single Ir atom adsorbed on the Co(0001) surface at a biaxial tensile strain of 1.5% by RPBE → minimum adatom–Co distance in the ground-state adsorption geometry 2.36 Å, height h at the preferred adsorption site, above the top atom of the clean surface 1.81 Å, Bader charge q in the most favorable site -0.47 e, absolute Hirshfeld spin moment of the adatom at its most stable site 1.46 μB, hcp-site energy referenced to the fcc site -0.119 eV